## trigonal N6Sc5Y (P-3m1)
PET-MAD-S 1.6 (machine-learned potential) results
bulk modulus: 184 GPa

## B2 LiPd
HSEsol results
density of states within about 0.2 eV of the Fermi level: 0.186 states/eV per atom
mean Fermi velocity: 11.52 10⁵ m/s

## VPt (P4/mmm)
HSE06 results
formation energy: -0.67 eV per atom

## InAl3PSb3 (Pmm2)
PBEsol results
bulk modulus: 57 GPa

## monoclinic Cl3Cu2IZn (Cm)
r2SCAN results
volume: 24.1 Å³ per atom

## cubic CoIn2Pd (Fm-3m)
HSE12s results
lowest optical phonon at the zone centre (negative if imaginary): 114.5 cm⁻¹

## MoPt (Pmma), -2.4% biaxial strain in the (010) plane, other dimensions held
HSE06 results
remark: without LO-TO splitting
highest zone-center phonon: 262 cm⁻¹

## monoclinic Cu2Ga2SeTe3 (C2)
HSE06 results
computed smallest direct gap: 1.297 eV

## monoclinic BrCLaN2 (P21/m)
r2SCAN results
computed smallest direct gap: 3.808 eV

## tetragonal Al2Ru (I4/mmm), -2.25% axial strain in the [110] direction
MACE-MPA-0 (machine-learned potential) results
lowest optical phonon at the zone centre (negative if imaginary): 232.1 cm⁻¹

## trigonal Ag2MgSi2Y (P-3m1)
r2SCAN results
volume: 18.7 Å³ per atom

## cubic FeMnNb2 (Fm-3m)
HSEsol results
density of states within about 0.2 eV of the Fermi level: 0.644 states/eV per atom
spin polarisation near the Fermi level: -5.58 %
largest spin moment on one atom: 3.480 μB